First-principles data

Q: What does r2SCAN give for monoclinic ordered LiZnAs0.5P0.5 (No. 8)?
A: The cell volume per atom is 15.8 Å³ per atom.

Q: What does r²SCAN0 give for Ge2STe (Cm) (-0.5% biaxial strain in the (001) plane)?
A: The calculated smallest valence-to-conduction band gap at the same k-point is 1.419 eV.